the reaction SiBr2I2* → SiBr2I* + I* on Si-terminated C54-TiSi2(111); r2SCAN+rVV10//rev-vdW-DF2 (remark: the same calculation in rev-vdW-DF2 missed its lab check); intrinsic activation energy of the surface step, from the adsorbed reactant 0.29 eV; TS energy vs. gas-phase reactant -0.35 eV
elementary step CH3CH2CH2CH2* → CH3CH2CH2CH* + H* at the N/Ti-terminated (100) surface of TiN; r2SCAN+rVV10//rev-vdW-DF2 (remark: the same calculation in rev-vdW-DF2 missed its lab check); intrinsic activation energy of the surface step, from the adsorbed reactant 2.17 eV
the reaction CH2OH* → CH2* + OH* on Co/Si-terminated CoSi(100); rev-vdW-DF2 (remark: this method missed its lab check); intrinsic activation energy of the surface step, from the adsorbed reactant 0.15 eV
decomposition of Ni(PF3)4* to Ni(PF3)3* + PF3* on the (110) face of NiAl terminated by both aluminum and nickel and carrying 12.2 Al adatoms per square nanometer, 1.64 nm² of surface per periodic cell; rev-vdW-DF2 (remark: this method missed its lab check on clean surfaces' barriers); intrinsic activation energy of the surface step, from the adsorbed reactant 1.01 eV; TS energy vs. gas-phase reactant 0.53 eV; TS energy shift, covered minus clean surface, gas-referenced -0.31 eV
MoO(HCl)N* dissociation to MoON* + HCl* on β-Mo2N(001) (Mo/N termination); r2SCAN+rVV10//rev-vdW-DF2 (remark: the same calculation in rev-vdW-DF2 missed its lab check); intrinsic activation energy of the surface step, from the adsorbed reactant 0.56 eV
C2H2(ads) → 2 CH(ads) on Co(0001); optB88-vdW//rev-vdW-DF2 (remark: the same calculation in rev-vdW-DF2 missed its lab check); intrinsic activation energy of the surface step, from the adsorbed reactant 1.21 eV; TS energy vs. gas-phase reactant -1.55 eV
NHN* → NH* + N* on Ni(111); optB88-vdW//rev-vdW-DF2 (remark: the same calculation in rev-vdW-DF2 missed its lab check); intrinsic activation energy of the surface step, from the adsorbed reactant 0.66 eV
bond scission of adsorbed CH3CH that gives CH3* and CH* on the Si-terminated (111) surface of NiSi2; rev-vdW-DF2 (remark: this method missed its lab check); intrinsic activation energy of the surface step, from the adsorbed reactant 2.06 eV